formula & symmetry & theory & result \\
\hline
K2LiGaF6 & Fm-3m & DFT-HSE06 & atomic volume 12.8 Å³/atom \\
Cs2Se & Fm-3m & HSE06 under pressure (with r2SCAN+rVV10's cells and pressures) & volume deformation potential aV of the HSE06 gap -2.07 eV; volume deformation potential aV of the smallest direct HSE06 gap -3.80 eV \\
Be3MnO4 & P2_1 & r2SCAN+U & ρ 3.69 g/cm^3 \\
Cs4CoO2Te & I41/amd & DFT-r2SCAN & highest magnetic moment on any atom 2.20 μ_B; volume magnetization μ0M 0.00 T; lowest energy among non-FM spin configurations, referenced to FM 0.0 meV per magnetic atom \\